Simulation summary

Task: estimate the r²SCAN+rVV10 result for Ru_6 supported on CH3-passivated Si(111), every top-layer Si atom capped by a single CH3 (lowest flat-lying form) (remark: may include a change of the surface itself; an atom lies within the surface; the lowest form lies wholly beneath the top layer; the flat form isn't level).
Answer: shortest Ru-Ru distance within the cluster 2.73 Å, shortest distance to a surface Si atom 2.32 Å, net Hirshfeld spin moment on the cluster 0.0 μB and adhesion energy against the free cluster frozen in this shape (positive if bound) 27.34 eV